When Ba2Sn2S3O3 (space group Fmmm) is calculated with HSE06 (remark: doubtful: it includes the strain energy of another functional's geometry), the enthalpy of mixing ΔH_mix from the Pm-3m end members BaSnO3 and BaSnS3 is 146.1 meV per atom.